| Formula | Symmetry | Case | Theory | Remark | Result |
|---|---|---|---|---|---|
| (010) In3GaPSb3 surface | Cm, no. 8 | 6.6 Å thick film | GAM | - | calculated bandgap 0.47 eV |
| Au4Ag7 | P-6m2, no. 187 | neutral Au vacancy (11-fold site), 33-site supercell | HSE12s | - | average DOS within approximately ±0.4 eV of the Fermi level 0.220 states/eV per atom |
| Y3Ir2NiAl3 | P-62m, no. 189 | - | OFR2 | - | average DOS within approximately ±0.2 eV of the Fermi level 0.613 states/eV per atom |
| In5Al2Sb7 | Imm2, no. 44 | Si at the Sb position (site 3 of 4), 1 out of 14 | r2SCAN | - | unit-cell parameter a 4.521 angstrom; unit-cell parameter b 31.77 angstrom; c-axis lattice parameter 6.394 angstrom; average distance from the dopant site to its 4 nearest neighbors 2.588 angstrom; change in average atomic volume -1.809 % |
| (100) Cs2TlSb surface | Imm2, no. 44 | 13.8 Å thick film | HSE06 | - | calculated bandgap 0.86 eV |
| ScNbCo4 | F-43m, no. 216 | - | HSE06 | - | average DOS within approximately ±0.4 eV of the Fermi level 0.727 states/eV per atom |
| (110) Ti3Mo2Pt surface | P4/mmm, no. 123 | 8.9 Å thick film | BEEF-vdW | - | average DOS within approximately ±0.2 eV of the Fermi level 1.129 states/eV per atom |
| Y2Sc4P2As3Sb | Cm, no. 8 | - | r2SCAN | - | average nearest-neighbor distance around Sc (CN = 6) 2.780 angstrom; average nearest-neighbor distance around Y (CN = 6) 2.878 angstrom |
| Ag2Ga2Se3Te | C2, no. 5 | Sn at the Ga position, 1 out of 8 | r2SCAN | - | unit-cell parameter a 12.94 angstrom; unit-cell parameter b 6.080 angstrom; c-axis lattice parameter 6.166 angstrom; average distance from the dopant site to its 4 nearest neighbors 2.745 angstrom; change in average atomic volume 2.303 % |
| MgPt6Pd | Fm-3m, no. 225 | - | LDA | - | average DOS within approximately ±0.4 eV of the Fermi level 1.010 states/eV per atom |
| Ba4NiO6 | R-3c, no. 167 | - | HSE06 | - | unit-cell parameter a 10.07 angstrom; c-axis lattice parameter 12.61 angstrom |
| CrB4 | Pnnm | - | LDA | - | average DOS within approximately ±0.2 eV of the Fermi level 0.090 states/eV per atom |
| Sc3Hf2ZrIr6 | Cmmm | - | PET-OMat-S (machine-learned potential) | - | bulk modulus B_0 168 GPa |
| FeCo3Si4 | R3, no. 146 | neutral Si on the Fe site, 32-atom supercell, referenced to the pure elements | r2SCAN+rVV10 | doubtful: it includes the strain energy of another functional's geometry | E_f 2.40 eV |
| (100) RbCaCl3 surface | I4/mcm, no. 140 | 14.7 Å thick film | r2SCAN | - | calculated bandgap 5.60 eV |
| ScHf3Te8 | C2/m, no. 12 | free-standing 2D crystal, 2L | r2SCAN-L | doubtful | E_vac − E_F 5.44 eV |